HSE06 (partly with r2SCAN force constants) + T-matrix and Boltzmann transport gives Si-site Be in β-Si₃N₄ (-2 charge state, excluding phonon scattering by free carriers, isotropic average) (remark: the same calculation in r2SCAN missed its lab check on dopants that give free carriers; the defect's scattering is probably a little low; the change in the bonds probably reaches beyond the atoms calculated; this method makes the pure crystal's conductivity far too high) a lattice thermal conductivity at 300 K for a defect concentration of 1 × 10¹⁷ cm⁻³ of 204 W/(m·K), a k_L (300 K, defect conc. 1e18 cm⁻³) of 204 W/(m·K), a phononic thermal conductivity at 300 K with 1 × 10¹⁹ defects per cubic centimetre of 197 W/(m·K), a κ_L at 300 K with 1 × 10²⁰ defects/cm³ of 160 W/(m·K) and a κ_L at 300 K with 1 × 10²¹ defects/cm³ of 84.6 W/(m·K).

HSE06 on r2SCAN geometries gives an O atom (bonded to 2 In and 1 Zn; 3.31 Å from the defect) at interstitial H (charge -1; as a hydroxyl; nearest metals Zn at 2.5 Å, In at 2.7 Å, Zn at 2.7 Å, In at 3.0 Å and Ga at 3.1 Å) in In-Ga-Zn oxide (amorphous, 2:2:1 metal atomic ratio) (remark: such values missed their lab check; a learned potential made the glass; metals trap two of the electrons, and in HSE06 such forms are almost never as stable as charge +1) a NQCC C_Q for ¹⁷O of 5.92 MHz.